HSE06-D3(BJ)//r2SCAN+rVV10 with a ωB97M-V cluster correction run on H/Si(110) at a coverage of one H on every top-layer Si atom, etch step (*Si)(*SiH)SiF2 + HF(g) + H2O(g) → (*SiH)SiF3 + *SiH + H2O(g) (HF breaking the Si-Si back bond, with H2O as the proton's relay; once the site has reacted with 1 HF), 1.25 nm² supercell (remark: not checked against measurements) finished: ΔE_ads of the co-adsorbed reactant pair (negative if favorable) = -0.76 eV, reaction energy from separated reactants to separated products = -2.02 eV, energy of reaction from infinitely separated reactants to surface-bound products prior to desorption = -2.04 eV, desorption energy E_des of the volatile product = 0.01 eV